First-principles data

wurtzite GaN with Sb on 25% of the cation sites, stress-free, one quasi-random Ga36Sb12N48 cell / r2SCAN+rVV10 / crystal volume per cation-sublattice site 25.15 Å³ / axial ratio c/a 1.600 / mean wurtzite internal parameter u 0.3782
cation-codoped polar orthorhombic ZrO₂ containing Al (3.12% of cation sites) and Ta (3.12% of cation sites), fully relaxed, one Zr₃₀AlTaO₆₄ SQS, uniform switching through the tetragonal P4_2/nmc structure / r2SCAN+rVV10 / average volume per cation in the transition-state structure 33.85 Å³ / theoretical electronic band gap (at the transition state) 4.3 eV
Sc-doped wurtzite GaN with Sc on 50% of cation sites, confined to alternate (0001) planes, stress-free conditions, Ga₂₄Sc₂₄N₄₈ computational cell, concerted polarization reversal of the whole cell via the layered hexagonal geometry / r2SCAN+rVV10 / average volume per cation in the transition-state structure 24.28 Å³ / transition-state c/a ratio 1.264 / theoretical electronic band gap (at the transition state) 0.8 eV
Zn-Si co-doped h-BN-like Al₀.₇₅Sc₀.₂₅N (2.08% Zn, 2.08% Si of cation sites), constrained to be planar, no applied stress, one SQS realization with cell contents Al₃₄Sc₁₂SiZnN₄₈ / r2SCAN+rVV10 / crystal volume per cation-sublattice site 21.19 Å³ / axial ratio c/a 1.253
wurtzite Al₀.₇₅Sc₀.₂₅N doped with 8.33% Ga on the cation sites, (0001) film, -2% biaxial strain, Al₃₂Sc₁₂Ga₄N₄₈ SQS cell, homogeneous polarization switching via the h-BN-like structure / r2SCAN+rVV10 / average volume per cation in the transition-state structure 19.99 Å³ / transition-state c/a ratio 1.465 / theoretical electronic band gap (at the transition state) 2.2 eV
HfO₂ with the monoclinic P21/c structure, Mg acceptors on 3.12% of the cation sublattice, O-site vacancies (1.56%) providing charge compensation, in-plane lattice fixed to the polar phase's (111) plane at +3% biaxial strain, most stable orientation of this phase, one Hf₃₁MgO₆₃ special quasirandom structure / r2SCAN+rVV10 / crystal volume per cation-sublattice site 33.60 Å³ / average biaxial film stress σf (compressive negative) 0.8 GPa
Ca-doped polar orthorhombic HfO₂ (Pca2₁) with Ca on 3.12% of cation sites and charge-compensating vacancies on 1.56% of O sites, (001) epitaxial film, biaxial strain of +3%, alloy modelled by one Hf₃₁CaO₆₃ SQS, spatially uniform switching where the spacer layers turn polar and the polar layers turn into spacers / r2SCAN+rVV10 / average volume per cation in the transition-state structure 34.83 Å³ / theoretical electronic band gap (at the transition state) 4.1 eV
Sc-doped polar orthorhombic HfO₂ (Pca2₁) with Sc on 6.25% of cation sites and charge-compensating vacancies on 1.56% of O sites, (001) layer biaxially strained by -2%, one Hf₃₀Sc₂O₆₃ quasirandom cell, no configurational averaging / r2SCAN+rVV10 / crystal volume per cation-sublattice site 32.25 Å³ / mean polar off-site displacement of the anion sublattice from fluorite 0.285 Å / average biaxial film stress σf (compressive negative) -10.2 GPa